We ran MACE-MPA-0 (machine-learned potential) on monoclinic BaSrGeO$_4$ (space group P2$_1$/m) and found that its bulk elastic modulus is 50 GPa.

We ran r²SCAN on orthorhombic SrAlGaS$_4$ (space group I222) and found that its bulk elastic modulus is 40 GPa.

We ran EAM (force field) on cubic TiPtCu$_4$ (space group F$\bar{4}$3m) and found that its bulk elastic modulus is 166 GPa.

We ran GGA-PBEsol on tetragonal Ga$_4$NPAs$_2$ (space group I$\bar{4}$2m) and found that its bulk elastic modulus is 90 GPa.

We ran PET-OMat-S (machine-learned potential) on V2OH4 (space group C2/m) and found that its bulk elastic modulus is 74 GPa.

When tetragonal FeCo$_4$Ga$_5$ (space group P4/mmm) is calculated with GGA-PBEsol, the bulk elastic modulus is 201 GPa.

We ran MACE-MPA-0 (machine-learned potential) on Sr4RhAg2 (space group C2/m) and found that its bulk elastic modulus is 24 GPa.

When tetragonal Mg$_2$PtSn (space group P4/mmm) is calculated with GGA-PBEsol, the bulk elastic modulus is 72 GPa.

When tetragonal Y$_2$ZnIn (space group P4/mmm) is calculated with PET-MAD-S 1.6 (machine-learned potential), the bulk elastic modulus is 58 GPa.

When monoclinic ordered Mg$_{0.4}$Zn$_{0.6}$O (space group C2) is calculated with r²SCAN, the bulk elastic modulus is 139 GPa.

When monoclinic MnFe$_5$Ni$_6$ (space group C2/m) is calculated with MEAM (force field), the bulk elastic modulus is 177 GPa.

When rhombohedral SrCaRhGa (space group R3m) is calculated with PET-OMAD-S (machine-learned potential), the bulk elastic modulus is 36 GPa.